First-principles data

hexagonal Ca-Co-Ga compound CaCo2Ga (No. 194)
functional: DFT-r2SCAN
magnitude of CQ(Co): 17.7 MHz
Co NQR frequency ν_NQR (highest line): 3.79 MHz
principal EFG component Vzz at the Ga site: 15.1 ×10²¹ V/m²
EFG asymmetry parameter η at the Ga site: 0.00
magnitude of CQ(Ga): 62.3 MHz
Ga NQR frequency ν_NQR (highest line): 31.1 MHz

hexagonal La-Pd-Bi compound LaPdBi (No. 194)
functional: r2SCAN+rVV10
magnitude of CQ(Pd): 165 MHz
Pd NQR frequency ν_NQR (highest line): 49.5 MHz
principal EFG component Vzz at the Bi site: -21.3 ×10²¹ V/m²
EFG asymmetry parameter η at the Bi site: 0.00
magnitude of CQ(Bi): 218 MHz
Bi NQR frequency ν_NQR (highest line): 36.3 MHz

orthorhombic Nb2Pd8Ge (niobium palladium germanide) (No. 71)
functional: DFT-r2SCAN
magnitude of CQ(Ge): 45.1 MHz
Ge NQR frequency ν_NQR (highest line): 7.22 MHz

tetragonal Ca-Zn-Al compound Ca2ZnAl7 (No. 115)
functional: DFT-r2SCAN
magnitude of CQ(Zn): 8.08 MHz
Zn NQR frequency ν_NQR (highest line): 2.42 MHz

C14H10ClNO3S (P-1)
functional: r2SCAN+rVV10
magnitude of CQ(S): 10.1 MHz
S NQR frequency ν_NQR (highest line): 5.05 MHz
principal EFG component Vzz at the Cl site: 34.5 ×10²¹ V/m²
EFG asymmetry parameter η at the Cl site: 0.09
magnitude of CQ(Cl): 68.1 MHz
Cl NQR frequency ν_NQR (highest line): 34.1 MHz

trigonal YbZn2Sb2 (ytterbium zinc antimonide) (No. 164)
functional: r2SCAN+rVV10
magnitude of CQ(Sb): 56.7 MHz
Sb NQR frequency ν_NQR (highest line): 17.0 MHz

tetragonal Rb2CoV2O7 (rubidium cobalt vanadium oxide) (No. 113)
functional: r2SCAN+U
magnitude of CQ(Co): 62.1 MHz
Co NQR frequency ν_NQR (highest line): 13.3 MHz
principal EFG component Vzz at the V site: 3.45 ×10²¹ V/m²
EFG asymmetry parameter η at the V site: 0.53
magnitude of CQ(V): 4.34 MHz
V NQR frequency ν_NQR (highest line): 0.902 MHz

Lu2Ti2O5Se2 (I4/mmm)
functional: DFT-r2SCAN
magnitude of CQ(Ti): 16.2 MHz
Ti NQR frequency ν_NQR (highest line): 3.47 MHz
principal EFG component Vzz at the Se site: 1.88 ×10²¹ V/m²
EFG asymmetry parameter η at the Se site: 0.00

tetragonal Ni9Ge4B2 (No. 121)
functional: DFT-r2SCAN
magnitude of CQ(B): 0.750 MHz
B NQR frequency ν_NQR (highest line): 0.376 MHz

Y8GeAs3Te3 (R-3m)
functional: r2SCAN+rVV10
magnitude of CQ(As): 13.1 MHz
As NQR frequency ν_NQR (highest line): 6.72 MHz
principal EFG component Vzz at the Te site: -3.14 ×10²¹ V/m²
EFG asymmetry parameter η at the Te site: 0.30

monoclinic Cr-Mn-Zn compound CrMnZn2 (No. 6)
functional: DFT-r2SCAN
magnitude of CQ(Mn): 13.8 MHz
Mn NQR frequency ν_NQR (highest line): 4.07 MHz

hexagonal Sc-Cu-Ag compound Sc3Cu2Ag3 (No. 189)
functional: DFT-r2SCAN
magnitude of CQ(Cu): 18.2 MHz
Cu NQR frequency ν_NQR (highest line): 9.09 MHz
principal EFG component Vzz at the Ag site: 12.5 ×10²¹ V/m²
EFG asymmetry parameter η at the Ag site: 0.19

orthorhombic magnesium germanium nitride
functional: DFT-r2SCAN
magnitude of CQ(Ge): 3.00 MHz
Ge NQR frequency ν_NQR (highest line): 0.488 MHz

monoclinic SrBiO(BO3) (No. 14)
functional: DFT-r2SCAN
magnitude of CQ(Bi): 596 MHz
Bi NQR frequency ν_NQR (highest line): 98.8 MHz
principal EFG component Vzz at the B site: 3.09 ×10²¹ V/m²
EFG asymmetry parameter η at the B site: 0.15
magnitude of CQ(B): 3.04 MHz
B NQR frequency ν_NQR (highest line): 1.52 MHz

C6H20CuNiO16 (P-1)
functional: r2SCAN+U+rVV10
magnitude of CQ(Ni): 8.85 MHz
Ni NQR frequency ν_NQR (highest line): 4.58 MHz

Zr3NiAu2Zn3 (P-62m)
functional: DFT-r2SCAN
magnitude of CQ(Ni): 2.65 MHz
Ni NQR frequency ν_NQR (highest line): 1.32 MHz
principal EFG component Vzz at the Zn site: 1.20 ×10²¹ V/m²
EFG asymmetry parameter η at the Zn site: 0.52
magnitude of CQ(Zn): 3.55 MHz
Zn NQR frequency ν_NQR (highest line): 1.02 MHz

rhombohedral La-Zn-Ga compound La4Zn2Ga (No. 166)
functional: DFT-r2SCAN
magnitude of CQ(Ga): 8.02 MHz
Ga NQR frequency ν_NQR (highest line): 4.01 MHz

LiIn2NpBr6 (P21/c)
functional: r2SCAN+U
magnitude of CQ(In): 31.0 MHz
In NQR frequency ν_NQR (highest line): 5.10 MHz

BeGa2S4 (I-42m)
functional: DFT-r2SCAN
magnitude of CQ(Ga): 1.03 MHz
Ga NQR frequency ν_NQR (highest line): 0.515 MHz
principal EFG component Vzz at the S site: -11.4 ×10²¹ V/m²
EFG asymmetry parameter η at the S site: 0.48
magnitude of CQ(S): 19.1 MHz
S NQR frequency ν_NQR (highest line): 9.90 MHz

tetragonal ordered Ag3In0.5Al0.5 (No. 123)
functional: DFT-r2SCAN
magnitude of CQ(Al): 0.286 MHz
Al NQR frequency ν_NQR (highest line): 0.086 MHz

rhombohedral Ta-V-Co compound Ta2V3Co (No. 166)
functional: DFT-r2SCAN
magnitude of CQ(V): 2.03 MHz
V NQR frequency ν_NQR (highest line): 0.418 MHz
principal EFG component Vzz at the Co site: -2.20 ×10²¹ V/m²
EFG asymmetry parameter η at the Co site: 0.00
magnitude of CQ(Co): 22.4 MHz
Co NQR frequency ν_NQR (highest line): 4.79 MHz

hexagonal RbOsO3 (rubidium osmium oxide) (No. 194)
functional: DFT-r2SCAN
magnitude of CQ(O): 2.67 MHz
O NQR frequency ν_NQR (highest line): 0.760 MHz

BaCa2Ag3 (P4/mmm)
functional: DFT-r2SCAN
magnitude of CQ(Ca): 1.66 MHz
Ca NQR frequency ν_NQR (highest line): 0.355 MHz

orthorhombic Sr-Ni-Rh compound SrNi2Rh (No. 59)
functional: DFT-r2SCAN
magnitude of CQ(Ni): 9.00 MHz
Ni NQR frequency ν_NQR (highest line): 4.56 MHz
principal EFG component Vzz at the Rh site: -1.47 ×10²¹ V/m²
EFG asymmetry parameter η at the Rh site: 0.87

monoclinic C10H10Br2Cl4CuN2 (No. 15)
functional: r2SCAN+rVV10
magnitude of CQ(Cu): 80.9 MHz
Cu NQR frequency ν_NQR (highest line): 40.4 MHz
principal EFG component Vzz at the Br site: 82.7 ×10²¹ V/m²
EFG asymmetry parameter η at the Br site: 0.12
magnitude of CQ(Br): 617 MHz
Br NQR frequency ν_NQR (highest line): 309 MHz

Ho4Ni2InGe4 (C2/m)
functional: DFT-r2SCAN
magnitude of CQ(In): 147 MHz
In NQR frequency ν_NQR (highest line): 24.1 MHz

tetragonal Sr-Mg-Pt-Ga compound SrMg2PtGa (No. 107)
functional: DFT-r2SCAN
magnitude of CQ(Mg): 4.82 MHz
Mg NQR frequency ν_NQR (highest line): 1.38 MHz
principal EFG component Vzz at the Ga site: -5.84 ×10²¹ V/m²
EFG asymmetry parameter η at the Ga site: 0.00
magnitude of CQ(Ga): 24.1 MHz
Ga NQR frequency ν_NQR (highest line): 12.1 MHz

tetragonal Sc-Ta-Ru compound ScTaRu2 (No. 123)
functional: DFT-r2SCAN
magnitude of CQ(Ta): 334 MHz
Ta NQR frequency ν_NQR (highest line): 71.6 MHz
principal EFG component Vzz at the Ru site: 1.57 ×10²¹ V/m²
EFG asymmetry parameter η at the Ru site: 0.35
magnitude of CQ(Ru): 17.5 MHz
Ru NQR frequency ν_NQR (highest line): 5.12 MHz

Ni6ZnIn (P4/mmm)
functional: DFT-r2SCAN
magnitude of CQ(In): 47.3 MHz
In NQR frequency ν_NQR (highest line): 7.88 MHz

triclinic Na2Pd(SO4)2 (No. 2)
functional: DFT-r2SCAN
magnitude of CQ(S): 5.11 MHz
S NQR frequency ν_NQR (highest line): 2.77 MHz

hexagonal LaTaB4 (lanthanum tantalum boride) (No. 191)
functional: DFT-r2SCAN
magnitude of CQ(Ta): 307 MHz
Ta NQR frequency ν_NQR (highest line): 65.8 MHz
principal EFG component Vzz at the B site: 0.22 ×10²¹ V/m²
EFG asymmetry parameter η at the B site: 0.00
magnitude of CQ(B): 0.215 MHz
B NQR frequency ν_NQR (highest line): 0.107 MHz

tetragonal Ti2FeNiIr2Ga2 (No. 115)
functional: DFT-r2SCAN
magnitude of CQ(Ga): 4.10 MHz
Ga NQR frequency ν_NQR (highest line): 2.20 MHz